DFT results

According to SCAN, CoMoGe (space group P63mc, #186) (6 GPa) (remark: doubtful: it includes the strain energy of another functional's geometry) has an enthalpy difference with respect to the Pnma structure of 90.22 meV/atom.